Computed values

Cd30RaS31 in #148 by r2SCANh => calculated density 5.96 g/cm3, energy relative to the most stable decomposition products 104 meV/atom
Ga8AuBr8Cl7 in #1 by rev-vdW-DF2 => calculated density 3.95 g/cm3, energy relative to the most stable decomposition products 66 meV/atom
TaTi2O6 in #12 by r2SCAN+U => calculated density 6.42 g/cm3, energy relative to the most stable decomposition products 48 meV/atom
MgSb2Te2 in #164 by r2SCAN+rVV10 => calculated density 5.83 g/cm3, cohesive energy per atom 2.91 eV/atom, total DOS at the Fermi energy 0.04 per eV per atom
Lu4Te5 in #194 by r2SCAN => calculated density 7.92 g/cm3, energy relative to the most stable decomposition products 83 meV/atom, cohesive energy per atom 4.57 eV/atom, total DOS at the Fermi energy 0.31 per eV per atom
Hf3KN4 in #166 by r2SCAN+rVV10 => calculated density 9.95 g/cm3, energy relative to the most stable decomposition products 14 meV/atom, cohesive energy per atom 6.77 eV/atom, total DOS at the Fermi energy 0.09 per eV per atom
AlNiTe2 in #164 by r2SCAN+rVV10 => calculated density 5.48 g/cm3, energy relative to the most stable decomposition products 175 meV/atom, cohesive energy per atom 3.68 eV/atom, total DOS at the Fermi energy 0.36 per eV per atom
Al7ZnRu5 in #107 by PBEsol => calculated density 7.20 g/cm3, energy relative to the most stable decomposition products 38 meV/atom, total DOS at the Fermi energy 0.30 per eV per atom
Cu3Ti4Li2 in #139 by r2SCAN+rVV10 => calculated density 4.81 g/cm3, energy relative to the most stable decomposition products 56 meV/atom, cohesive energy per atom 3.97 eV/atom, total DOS at the Fermi energy 0.45 per eV per atom
Hf7Ge16OsO48 in P2 by r2SCAN => calculated density 5.59 g/cm3, cohesive energy per atom 5.75 eV/atom
Mg8Bi2O11 in #4 by r2SCAN+U => calculated density 5.58 g/cm3, energy relative to the most stable decomposition products 37 meV/atom
tin diselenide (SnSe2) in #122 by r2SCAN+rVV10 => calculated density 4.98 g/cm3, energy relative to the most stable decomposition products 65 meV/atom, cohesive energy per atom 3.31 eV/atom [experimental value: SnSe2 (P-3m1): cohesive energy 3.03 eV per atom (heats of formation); SnSe2 (trigonal, P-3m1): density 6.01 g/cm³]
Rh3InTe2S3 in #29 by r2SCAN+rVV10 => calculated density 7.70 g/cm3, cohesive energy per atom 4.36 eV/atom, total DOS at the Fermi energy 0.036 per eV per atom
AgNiCo4S8 in F-43m by r2SCAN => calculated density 5.02 g/cm3, energy relative to the most stable decomposition products 29 meV/atom, cohesive energy per atom 4.03 eV/atom, total DOS at the Fermi energy 0.35 per eV per atom
Bi3Se2S2 in R-3m, no spin by r2SCAN+rVV10 => calculated density 7.27 g/cm3, cohesive energy per atom 3.05 eV/atom, total DOS at the Fermi energy 0.335 per eV per atom
Pt2Hf8N7 in R3m by r2SCAN => calculated density 14.65 g/cm3, energy relative to the most stable decomposition products 110 meV/atom, cohesive energy per atom 7.31 eV/atom, total DOS at the Fermi energy 0.21 per eV per atom
Pa3Co3Sb4 in I-43d by r2SCAN => calculated density 11.13 g/cm3, energy relative to the most stable decomposition products -184 meV/atom, cohesive energy per atom 4.97 eV/atom
Mn5GaB2 in I4/mcm by r2SCAN => calculated density 7.01 g/cm3, energy relative to the most stable decomposition products 89 meV/atom, cohesive energy per atom 4.14 eV/atom, total DOS at the Fermi energy 0.36 per eV per atom
AgNaSiS3 in #4, spin-restricted by r2SCAN+rVV10 => calculated density 3.30 g/cm3, cohesive energy per atom 3.87 eV/atom
TaLu5N6 in #12 by r2SCAN => calculated density 12.56 g/cm3, energy relative to the most stable decomposition products 27 meV/atom, cohesive energy per atom 6.79 eV/atom, total DOS at the Fermi energy 0.19 per eV per atom
Pt2Ga3 in P-3m1, no spin by r2SCAN => calculated density 12.17 g/cm3, cohesive energy per atom 4.62 eV/atom, total DOS at the Fermi energy 0.249 per eV per atom
NaCo2PtGeO8 in C2/m by r2SCAN => calculated density 5.54 g/cm3, energy relative to the most stable decomposition products 39 meV/atom, cohesive energy per atom 4.60 eV/atom, total DOS at the Fermi energy 0.11 per eV per atom
TlDy15O25 in #1 by r2SCAN => calculated density 8.38 g/cm3, energy relative to the most stable decomposition products 26 meV/atom
Ag3TaTe3Se in R3m by r2SCAN => calculated density 6.16 g/cm3, energy relative to the most stable decomposition products 10 meV/atom, cohesive energy per atom 3.56 eV/atom
ZrZnNa2Se4 in #8 by r2SCAN+rVV10 => calculated density 4.62 g/cm3, energy relative to the most stable decomposition products 79 meV/atom, cohesive energy per atom 3.88 eV/atom
GaKTe2 in #140 by r2SCAN+rVV10 => calculated density 4.80 g/cm3, energy relative to the most stable decomposition products -54 meV/atom, cohesive energy per atom 3.08 eV/atom
Sn3I4Br2 in #43 by r2SCAN+rVV10 => calculated density 4.79 g/cm3, energy relative to the most stable decomposition products 44 meV/atom, cohesive energy per atom 2.72 eV/atom
Y11Lu11Pb2O36 in #6 by r2SCAN => calculated density 7.36 g/cm3, energy relative to the most stable decomposition products 79 meV/atom, cohesive energy per atom 6.91 eV/atom
SnTa4B4 in #71 by r2SCAN => calculated density 12.72 g/cm3, energy relative to the most stable decomposition products 100 meV/atom, cohesive energy per atom 7.34 eV/atom, total DOS at the Fermi energy 0.22 per eV per atom
CuPSe2 in C2/c by r2SCAN+rVV10 => calculated density 4.87 g/cm3, energy relative to the most stable decomposition products -30 meV/atom, cohesive energy per atom 3.45 eV/atom
scandium disilicate (Sc2Si2O7) in #92 by r2SCAN => calculated density 3.64 g/cm3, energy relative to the most stable decomposition products 26 meV/atom, cohesive energy per atom 6.80 eV/atom [experimental value: Sc2Si2O7 (C2/m): density 3.39 g/cm³]
MgCo4ZnB4 in P2/c by r2SCAN => calculated density 6.41 g/cm3, energy relative to the most stable decomposition products 81 meV/atom, cohesive energy per atom 4.86 eV/atom, total DOS at the Fermi energy 0.31 per eV per atom